Calculated properties

[PBE0-D3(BJ)//ωB97X-D3(BJ)] gas-phase dissociative electron attachment e⁻ + SiH2Ph → SiH2⁻ + Ph (remark: not checked against measurements): 0 K thermochemical threshold energy = 2.16 eV
[ωB97M-V//ωB97X-D3(BJ)] the gas-phase dissociation Rh(MeCp)(C2H4)2⁻ → Rh(C2H4)2 + MeCp⁻ (remark: not checked against measurements; the ion is at best metastable): ΔE of dissociation at 0 K = 1.55 eV
[r2SCAN-D4/SMD//B3LYP-D4 with 12 explicit outer waters] the aqueous equilibrium [BiCl2(H2O)6]⁺ + Cl⁻ ⇌ [BiCl3(H2O)3] + 3 H2O (remark: the same calculation in ωB97M-V/SMD missed its lab check; the method's mean absolute error on like measurements is 1.9 log units): lg K for complex formation at 25 °C = 1.9
[HSE] CuAu-type In0.5Ga0.5As, Ga-site Cu, ordered alloy, ground-state structure in each charge state (remark: not checked against measurements): E(-1/-2) - E_VBM = 0.47 eV, linear pressure coefficient of ε(-1/-2) − E_VBM = 9 meV/GPa, pressure coefficient of E_C − ε(-1/-2) = 94 meV/GPa
[PBEsol on r2SCAN geometries] Ta2C [P-3m1], Ni on C's site (remark: not checked against measurements): solution energy of Ni relative to bulk Ni and diamond = 5.31 eV
[HSE] SiO2 on Si0.75Ge0.25(110) with the in-plane lattice parameter of the Si0.75Ge0.25 fixed to that of Si, Si dangling bond (backed by three Si, a centre of the Pb family) with N in place of the Si near the interface, in the Si0.75Ge0.25, 0.8 Å away from interface 2 (remark: one site in one model): total spin magnetic moment (q = -2) = 0.00 μ_B, shortest interatomic distance from the N atom to a bonded neighbour, Si, charge state -2 = 1.642 Å, IAO-based partial atomic charge on N at total charge -2 = -1.12 e
[ωB97M-V/SMD//B3LYP-D4] aqueous acid attack by H3O⁺ on cluster-modeled GaAs (Ga(OH)2(H2O)-AsH2) with hydrolytic Ga-As bond rupture, 4 more waters included explicitly, 1 mol dm⁻³ etchant, proceeds by hydrolysis (remark: this method missed its lab check; includes the metal's uptake of water; the metal may hold too few waters): Gibbs free energy of the reactant complex relative to the separated reactants at 25 °C = -27.7 kJ/mol, Gibbs energy of the first transition state relative to the separated reactants (3 H transfers, 25 °C) = 50.5 kJ/mol, Gibbs free energy of the intermediate (bond intact, no new ligand other than water on the metal) relative to the separated reactants at 25 °C = 2.8 kJ/mol, ΔG of the product complex vs. separated reactants (25 °C) = -2.2 kJ/mol
[PBEsol on HSE06 geometries] wurtzite GaN [P63mc], interstitial O, charge -1, spin 1/2, about Cs symmetry, nucleus: Ga with 4 N at 1.94 to 2.01 Å and 1 O at 2.11 Å, 1.94 Å from the atom with the most spin, mean of 2 alike (remark: this charge is never the stable one): C_Q(⁶⁹Ga) = -20.8 MHz, Voronoi spin population of the atom = -0.003 electrons
[HSE06 ΔSCF on r2SCAN+rVV10 geometries] Si(100)-(2×1), with one Cl on each dimer atom, C atom (in CH3; bonded to 3 H, and to Si of the surface) of reacted HfCp2Me2 (split into C11H13ClHf (with Cl from the slab, with no bond to the surface) and CH3 (on Si)), coverage 0.85 per nm² (remark: not checked against measurements; other products may be lower): core-level C 1s binding-energy shift (relative to C bonded to 3 H and Hf in gaseous HfCp2Me2) = 0.66 eV
[ωB97M-V//ωB97X-D3(BJ)] gas-phase dissociation InMe(OAc)⁺ → In(OAc) + CH3⁺ (remark: not checked against measurements): ΔE of dissociation at 0 K = 4.03 eV
[rev-vdW-DF2] Co(cyclo[CCHCHCHCH])(CO)2 adsorbed on Co/Si-terminated CoSi2(110) (remark: this method missed its lab check): reaction energy to form it from solid cobalt and gaseous CH4, H2O and H2 = 7.71 eV
[rev-vdW-DF2] the reaction ZnF2* → ZnF* + F* on W(110) (remark: this method missed its lab check; an adsorbate has partly split; no saddle, as the path falls straight to the products): activation energy along the proposed path, from the adsorbed reactant = 0.00 eV
[optB88-vdW//rev-vdW-DF2] SiIN(CH3)2/TiSi(210) (Si termination, lattice parameters b < c < a) (remark: the same calculation in rev-vdW-DF2 missed its lab check): E_form relative to CH4, NH3, SiH4, HI and H2 gases = -0.92 eV
[r2SCAN ΔSCF on r2SCAN+rVV10 geometries] Ru(0001) (clean surface), Sn atom (bonded to 3 Ru of the surface) of reacted SnCl4 (split into Sn (on Ru) and 4 × Cl (on Ru)), θ = 0.99 nm⁻² (remark: not checked against measurements; other products may be lower): Sn 3d5/2 BE shift from Sn with 4 bonded Cl neighbors in SnCl4 vapor (WF of the adsorbate-free surface added) = -5.45 eV, Sn 3d5/2 BE shift due to initial-state effects, relative to Sn with bonds to 4 Cl in SnCl4 vapor, with the adsorbate-free surface's WF added = -2.09 eV, screening contribution to the Sn 3d5/2 binding energy shift with respect to Sn bound to 4 Cl in gaseous SnCl4, with the work function of the adsorbate-free surface added = -3.36 eV
[scalar-relativistic r2SCAN] isolated neutral Fe–Ag atom pair, lowest-lying state found, measured from the free-atom dissociation limit (remark: not checked against measurements): interatomic potential energy U(r) at r = 1.3 Å = 34.08 eV, interatomic potential energy U(r) at r = 1.4 Å = 22.15 eV, interatomic potential energy U(r) at r = 1.5 Å = 13.77 eV, interatomic potential energy U(r) at r = 1.6 Å = 8.302 eV, interatomic potential energy U(r) at r = 1.8 Å = 2.492 eV, interatomic potential energy U(r) at r = 2 Å = -0.011 eV
[HSE06 on r2SCAN geometries] amorphous Ga2O3, Ga atom (bonded to 4 O; to 5 O without the defect; 3.19 Å from the defect) at interstitial H (charge -1; as H on metal; nearest metals Ga at 1.7 Å, Ga at 1.8 Å, Ga at 2.6 Å, Ga at 3.2 Å and Ga at 3.4 Å) (remark: such values missed their lab check; a learned potential made the glass; usually not the lowest form at this charge; the sign means little, as η is near 1): ⁷¹Ga quadrupole coupling C_Q (eQV_zz/h) = 18.7 MHz